DFT results

| compound | space group | case | theory | remark | result |
|---|---|---|---|---|---|
| Ba₂NdIn | #225 | with the lattice vectors of Sr₂NdIn | DFT (PBE) | - | mean distance to the closest neighbouring atom 3.666 Å; ⟨d_NN⟩ (Ba site, 8-fold coordination) 3.666 Å |
| lead monoxide | - | freestanding sheet, uniaxial strain of +6% in the sheet plane, transverse to the shortest primitive vector | hybrid DFT (HSE06) | - | calculated bandgap energy 3.4 eV |
| Pt4S3Se4Te | Cm | - | PBE+D3(BJ) | - | ΔH_f -0.3 eV atom⁻¹ |
| RhCo4Ni | P3m1 | at 2 GPa | DFT (PBEsol) | - | magnetic moment 1.3 μ_B/atom |
| Ba₂AlPSe₆ | #123 | - | PET-OMat-S (machine-learned potential) | - | lowest zone-centre optic mode frequency (negative when imaginary) -310.1 cm^-1 |
| Mg₂Cu₅ | #139 | - | PET-MAD-S 1.6 (machine-learned potential) | without LO-TO splitting | maximum zone-center phonon frequency (no LO-TO splitting) 278 cm^-1 |
| NaY₂CuS₄ | #63 | - | DFT (PBEsol) | doubtful | static relative permittivity 20 |
| Hg2ClI | I4mm | - | HSE06@PBE | - | calculated lowest direct band-gap energy E_dir 3.386 eV |
| AlB₂N₃ | #36 | at a pressure of 12 GPa | GLLB-SC | - | hole effective mass (harmonic mean over directions) 0.810 m_e |
| ordered ZnGa₀.₅Al₁.₅O₄ | #8 | biaxial ε_∥ = -4.5%, (010) plane | MACE-MPA-0 (machine-learned potential) | - | strain energy E_s 34.98 meV per atom; mean biaxial stress (tension positive) -11.82 GPa |
| FeCoNi | P2/m | -0.8% uniaxial strain along [001] | DFT (PBE) | - | lattice parameter along the a axis 4.366 Å; b-axis length 2.509 Å; unit cell dimension c 6.092 Å; density ρ 8.632 g/cm^3; mean distance to the closest neighbouring atom 2.478 Å; shortest Fe–neighbor distance in the first coordination shell 2.469 Å |
| BaCaHf2O6 | P4/mmm | - | MACE-MPA-0 (machine-learned potential) | - | Hill shear modulus 86.72 GPa; isotropic Young's modulus in the Voigt–Reuss–Hill (VRH) scheme 221.2 GPa; stiffness matrix element C11 319.4 GPa; stiffness matrix element C12 92.04 GPa; stiffness matrix element C13 83.24 GPa; stiffness matrix element C33 320.4 GPa |